Computed values

formula & space group & system & functional & remark & result \\
\hline
molybdenum disilicide (MoSi₂) & I4/mmm & interstitial Cr diffusion & PBEsol on r2SCAN geometries & not checked against measurements; may not be converged with the cell's size & solution energy at the highest saddle (against bulk Cr) 6.89 eV \\
titanium diboride (TiB₂) & P6/mmm & interstitial Fe diffusion & optB86b-vdW on r2SCAN geometries & not checked against measurements; may not be converged with the cell's size & solution energy at the highest saddle (against bulk Fe) 7.58 eV \\
hafnium diboride (HfB₂) & P6/mmm & interstitial Sn diffusion & optB86b-vdW on r2SCAN geometries & not checked against measurements; may not be converged with the cell's size & solution energy at the highest saddle (against bulk Sn) 16.78 eV \\
tungsten (W) & Pm-3n & interstitial Fe diffusion & PBEsol on r2SCAN geometries & not checked against measurements & solution energy at the highest saddle (against bulk Fe) 5.29 eV \\
tantalum nitride (TaN) & P-62m & interstitial Cd diffusion & RPBE on r2SCAN geometries & not checked against measurements; may not be converged with the cell's size & solution energy at the highest saddle (against bulk Cd) 13.69 eV \\